First-principles data

Q: What does PBE0@PBE give for tetragonal MgGe₅O₆ (space group P4mm, #99) (at p = 3 GPa)?
A: The computed smallest direct gap is 2.411 eV.

Q: What does HSE06 give for Co3Zn2B2 (space group Cmmm) (no spin)?
A: The computed band gap is 0.0 eV.

Q: What does r²SCAN give for rhombohedral Co₃Zn (space group R3̄m, #166) (remark: doubtful: it includes the strain energy of another functional's geometry)?
A: The formation enthalpy is 0.0 eV/atom.

Task: estimate the r2SCAN+SOC result for VRuFeIn (space group F-43m) (on the lattice of TaRuFeIn) (remark: doubtful: the cells may be in different spin or electronic states, so their differences needn't come from the stated change).
Answer: density of states N(E) averaged over approximately EF ± 0.2 eV 0.924 states/eV per atom